According to hybrid DFT (HSE06), CuAsS (P-3m1) has a DOS near E<sub>F</sub> (about ±0.2 eV) of 0.206 states/eV per atom.
At the WC level, Hf<sub>3</sub>Ru<sub>2</sub>Au (P4/mmm) (at the lattice parameters of Hf<sub>3</sub>Ru<sub>2</sub>Cu) shows a DOS near E<sub>F</sub> (about ±0.2 eV) of 0.481 states/eV per atom.
According to DFT (LDA), Ti<sub>3</sub>Ir<sub>2</sub>Pt (P4/mmm) ((001) biaxial strain, ε<sub>∥</sub> = +2.4%, ε<sub>⊥</sub> = 0) has a DOS near E<sub>F</sub> (about ±0.2 eV) of 1.104 states/eV per atom, a strain energy per atom of 27.69 meV/atom and an average in-plane stress (tensile positive) of 11.48 GPa.
According to DFT (PBEsol), YCu4Zn2 (I4/mmm) (+0.75% biaxial strain in the (001) plane) has a DOS near E<sub>F</sub> (about ±0.2 eV) of 0.462 states/eV per atom, a strain energy per atom of 1.189 meV/atom and an average in-plane stress (tensile positive) of 1.761 GPa.
At the LDA (VWN) level, YSc4 (I4/mmm) shows a DOS near E<sub>F</sub> (about ±0.2 eV) of 1.774 states/eV per atom.
At the EV93 level, Au2CdGeSe2Te2 (Fmm2) shows a DOS near E<sub>F</sub> (about ±0.2 eV) of 0.057 states/eV per atom.
According to r²SCAN+rVV10, Hf<sub>2</sub>Ti<sub>2</sub>Ru (R-3m) (at the lattice parameters of Ti<sub>2</sub>Nb<sub>2</sub>Ru) has a DOS near E<sub>F</sub> (about ±0.2 eV) of 0.834 states/eV per atom.
According to DFT (PBEsol), Ti<sub>3</sub>MoSi<sub>2</sub> (P-3m1) (at the lattice parameters of Ti<sub>3</sub>MoAl<sub>2</sub>) has a DOS near E<sub>F</sub> (about ±0.2 eV) of 0.812 states/eV per atom, an unscreened plasma energy averaged over polarisation directions of 3.237 eV, a ħω_p,ab of 2.893 eV, a c-axis unscreened plasma energy of 3.833 eV, an orientationally averaged ρλ figure of merit of 13.85 10⁻¹⁶ Ω m² and an in-plane ρ<sub>0</sub> × λ (⊥ c) of 16.39 10⁻¹⁶ Ω m².
At the DFT (r2SCAN) level, TaPt (P4/mmm) shows a DOS near E<sub>F</sub> (about ±0.2 eV) of 0.530 states/eV per atom and a mean magnitude of the group velocity on the Fermi surface of 6.530 10⁵ m/s.
According to WC, Rb (I4/mmm) has a DOS near E<sub>F</sub> (about ±0.2 eV) of 0.910 states/eV per atom and a mean magnitude of the group velocity on the Fermi surface of 7.416 10⁵ m/s.
At the hybrid DFT (HSE06) level, Sc<sub>6</sub>SiGeC<sub>2</sub> (Fm-3m) (+0.8% (001) biaxial strain) shows a DOS near E<sub>F</sub> (about ±0.2 eV) of 0.393 states/eV per atom, a strain energy per atom of 2.028 meV/atom and an average in-plane stress (tensile positive) of 2.280 GPa.
At the DFT (LDA) level, ordered Sn<sub>0.5</sub>Ge<sub>0.5</sub>Se<sub>2</sub> (Cmmm) shows a DOS near E<sub>F</sub> (about ±0.2 eV) of 0.427 states/eV per atom.
According to DFT (PBEsol), B<sub>4</sub>N<sub>2</sub>PAs (R3m) has a DOS near E<sub>F</sub> (about ±0.2 eV) of 0.048 states/eV per atom, a Hill shear modulus of 134.4 GPa, an isotropic Young's modulus in the Voigt–Reuss–Hill (VRH) scheme of 331.1 GPa, an elastic tensor component C<sub>11</sub> of 337.7 GPa, an elastic tensor component C<sub>12</sub> of 128.6 GPa and an elastic tensor component C<sub>13</sub> of 97.21 GPa.
At the r²SCAN+SOC level, HfTa<sub>2</sub>W<sub>3</sub> (P-3m1) (at the lattice parameters of TiTa<sub>2</sub>W<sub>3</sub>) shows a DOS near E<sub>F</sub> (about ±0.2 eV) of 0.940 states/eV per atom.
According to HSE12, Rb2HgF5 (P4/mmm) has a DOS near E<sub>F</sub> (about ±0.2 eV) of 0.471 states/eV per atom, an elastic tensor component C<sub>11</sub> of 23.58 GPa, an elastic tensor component C<sub>12</sub> of 8.47 GPa, an elastic tensor component C<sub>13</sub> of 8.80 GPa, an elastic tensor component C<sub>33</sub> of 68.97 GPa and an elastic tensor component C<sub>44</sub> of -1.34 GPa.
According to r²SCAN-L, Y4RuCu3 (P4/mmm) has a DOS near E<sub>F</sub> (about ±0.2 eV) of 0.681 states/eV per atom.
At the WC level, InNiSn (P4/nmm) shows a DOS near E<sub>F</sub> (about ±0.2 eV) of 0.395 states/eV per atom.
According to rev-vdW-DF2, TiAl (P4/mmm) has a DOS near E<sub>F</sub> (about ±0.2 eV) of 0.954 states/eV per atom.
According to rev-vdW-DF2, Ti<sub>3</sub>Ru<sub>4</sub>Cu (R-3m) (at the lattice parameters of Ti<sub>3</sub>Ru<sub>4</sub>Al) has a DOS near E<sub>F</sub> (about ±0.2 eV) of 0.709 states/eV per atom.
According to hybrid DFT (HSE06), LaScNi2Al4 (Amm2) has a DOS near E<sub>F</sub> (about ±0.2 eV) of 0.474 states/eV per atom.
At the MGGAC level, LuYPd<sub>4</sub>Al<sub>2</sub> (P-6m2) shows a DOS near E<sub>F</sub> (about ±0.2 eV) of 0.565 states/eV per atom.
At the optB88-vdW level, ReWSe<sub>3</sub>Te (P3m1) shows a DOS near E<sub>F</sub> (about ±0.2 eV) of 0.497 states/eV per atom.
According to PBEsol+SOC, PrAuSn (P6<sub>3</sub>mc) (at the lattice parameters of PrAuGe) has a DOS near E<sub>F</sub> (about ±0.2 eV) of 2.339 states/eV per atom, a maximum local spin moment of 1.879 μB and a largest absolute orbital contribution to an atom's magnetic moment of 1.704 μB.
At the DFT (r2SCAN) level, WIrCuAl3 (P2/m) shows a DOS near E<sub>F</sub> (about ±0.2 eV) of 0.500 states/eV per atom, an unscreened plasma energy averaged over polarisation directions of 4.091 eV and an orientationally averaged ρλ figure of merit of 15.44 10⁻¹⁶ Ω m².